Computed values

SrZnOS (P63mc), on the lattice of BaZnOS / BLYP / theoretical band gap: 2.3 eV
GaGe (#129) / HSE12s / theoretical band gap: 0.0 eV
V<sub>5</sub>Ta<sub>2</sub> (#139), using the Ta<sub>2</sub>Nb<sub>5</sub> cell parameters / r2SCAN / theoretical band gap: 0.0 eV
tetragonal perovskite HfSrO<sub>3</sub> / LC-ωPBE / theoretical band gap: 11.2 eV [observed: HfSrO3 (cubic perovskite, Pm-3m): band gap 6.1 eV]
HgPb<sub>2</sub>MgTe<sub>4</sub> (#10) / HSE06 / theoretical band gap: 0.0 eV
SrC<sub>2</sub> (#136) / HSE06 / theoretical band gap: 3.2 eV
InKC<sub>2</sub>O<sub>6</sub> (#148) / evGW0@r2SCAN / theoretical band gap: 6.9 eV
Co<sub>2</sub>LuB<sub>2</sub> (#70) / PBEsol / theoretical band gap: 0.0 eV
RbCuS (Cmcm) / MS-PBEl / theoretical band gap: 2.0 eV
AgRuTi<sub>4</sub> (#123) / r2SCAN / theoretical band gap: 0.0 eV
MgSe (#160), [1-100] axis strained uniaxially by +1% / r2SCAN / theoretical band gap: 3.3 eV [observed: unstrained MgSe (zinc blende, F-43m): band gap 4.05 eV (300 K)]
ZnHgCd<sub>2</sub>S<sub>4</sub> (#160) / LDA / theoretical band gap: 0.7 eV
AlInZn<sub>3</sub>S<sub>6</sub> (#160) / HISS / theoretical band gap: 0.9 eV
ZnLiPO<sub>4</sub> (#82) / HSE06 / theoretical band gap: 6.2 eV
ZnMg<sub>2</sub>O<sub>3</sub> (#9), -1.2% isotropic strain within the (001) plane / DD-r2SCANH / theoretical band gap: 5.9 eV
dhcp Pd, +1.6% [11-20] uniaxial strain, lateral dimensions fixed / vdW-DF-cx / theoretical band gap: 0.0 eV [observed: unstrained Pd (Fm-3m): band gap 0 eV (a metal, no gap)]
PtMg<sub>2</sub>O<sub>4</sub> (#74) / LDA / theoretical band gap: 1.0 eV
SnAlCuS<sub>4</sub> (#82) / HSE06 / theoretical band gap: 2.4 eV
Sc2C (I41/amd), on the lattice of Sc2O / r2SCAN-L / theoretical band gap: 0.0 eV
GeS2 (Ibam), on the lattice of SiS2 / LDA / theoretical band gap: 1.5 eV [observed: unstrained GeS2 (phase not stated): band gap 3.4 eV]
N<sub>2</sub>S<sub>3</sub>O (#9), under an applied pressure of 8 GPa / r2SCAN+rVV10 / theoretical band gap: 2.0 eV
Zn<sub>2</sub>SeTe (#123) / HISS+SOC / theoretical band gap: 0.0 eV [observed: ZnSe0.5Te0.5 (alloy, F-43m): band gap 2.3 eV]
PtIn (R-3m) / HSE06 / theoretical band gap: 0.0 eV
Li<sub>2</sub>Rb<sub>2</sub>TeSe (#74) / HSE06 / theoretical band gap: 3.1 eV